According to transition-state theory on rev-vdW-DF2//r2SCAN+rVV10, the reaction Mn(EtCp)2 → C14H17Mn* + H* (by C-H scission, on the surface's metal atoms; Mn(EtCp)2 = bis(ethylcyclopentadienyl)manganese) on bare TiN(100) slab (1.16 nm² periodic slab, gas held at 10 Pa) (remark: this method missed its lab check on sticking probabilities; crowded by its periodic images; the gas's spin state is unsure; with estimated vibrations) has a log10 of the reaction probability per collision (250 °C) of 0.0. According to transition-state theory on optB88-vdW//r2SCAN+rVV10, the reaction C8H18O3P* + H2O → OctPO3H2 + OH* at a full inhibitor layer of octylphosphonic acid (bound by OctPO3H2 + OH* → PC8H18O3* + H2O; 4.1 per nm²) on amorphous SiO<sub>2</sub> with 4.1 OH per 100 Å² of surface (1.45 nm² periodic slab, gas held at 10 Pa) (remark: r2SCAN+rVV10 missed its lab check on layers' densities and losses; a higher saddle may lie on the way; no saddle was found; one patch of a glass that a learned potential made; the reference surface relaxed to a lower form; the slab has a lower form) has a log10 of the reaction probability per collision (250 °C) of -7.2. According to transition-state theory on optB88-vdW//r2SCAN+rVV10, the reaction MoCl5 → MoCl4* + Cl* at a full inhibitor layer of pinacolborane (bound by HBpin → BC6H12O2* + ½ H2; 2.6 per nm²) on bare Mo(110) surface (1.54 nm² periodic slab, gas held at 10 Pa) (remark: not checked against measurements; each molecule is taken to wait as the bound ion; from a constrained structure, not a true saddle; the top may be a constrained point on the way into the layer; with estimated vibrations) has a log10 of the reaction probability per collision (400 °C) of -4.3. According to transition-state theory on rev-vdW-DF2//r2SCAN+rVV10, the reaction [C6H5N]H* + MoO2Cl2 → [C6H5N]MoO2Cl* + HCl at a full inhibitor layer of aniline (bound by aniline → C6H6N* + H*; 1.7 per nm²), less one molecule per cell, on pristine amorphous HfO<sub>2</sub> (1.19 nm² periodic slab, gas held at 10 Pa) (remark: not checked against measurements; one patch of a glass that a learned potential made; the reference layer relaxed to a lower form; with estimated vibrations) has a log10 of the reaction probability per collision (400 °C) of 0.0.